First-principles data

We ran r2SCAN+U on FeGaF5 (C2/m, no. 12) and found that its average Bader volume per Fe atom is 10.6 Å^3, its average Bader volume per Ga atom is 6.2 Å^3 and its average Bader volume per F atom is 14.2 Å^3.
When Sc2AuGa (Fm-3m, no. 225) is calculated with r2SCAN meta-GGA, the average Bader volume per Sc atom is 11.5 Å^3, the average Bader volume per Au atom is 29.2 Å^3 and the average Bader volume per Ga atom is 24.6 Å^3.
We ran r2SCAN meta-GGA on Pt5GaSi (P4/mmm) and found that its R at λ = 450 nm is 61 %, its R at λ = 550 nm is 59 %, its R at λ = 633 nm is 61 % and its R at λ = 650 nm is 62 %.
When HfH2S (R3m, no. 160) is calculated with r2SCAN shifted to the HSE06 gap, the long-wavelength refractive index is 3.55, the ε_inf is 12.6, the refractive index n (λ = 589 nm) is 3.06, the birefringence in the long-wavelength limit is 0.787, the birefringence at 589 nm is 0.357 and the direct absorption onset at α = 1 μm⁻¹ is 1.18 eV.
When BaSn(AsO4)2 (P-3, no. 147) is calculated with r2SCAN meta-GGA, the K/G is 1.46, the speed of longitudinal sound waves is 4.24 km/s, the shear-wave speed cs is 2.54 km/s, the Debye sound velocity vD is 2.81 km/s, the T_Debye is 341 K and the amorphous limit of the lattice thermal conductivity is 0.86 W/m·K.
When Ca2Co3Ga9 (C2/c) is calculated with r2SCAN meta-GGA, the ΔEf is -0.34 eV/atom.
When Y2Ni4PdGa3 (P-4m2, no. 115) is calculated with r2SCAN meta-GGA, the R at λ = 450 nm is 56 %, the R at λ = 550 nm is 56 %, the R at λ = 633 nm is 59 % and the R at λ = 650 nm is 59 %.
When Na2MnAuBr6 (P1) is calculated with HSE06 hybrid DFT, the theoretical Eg is 0.61 eV.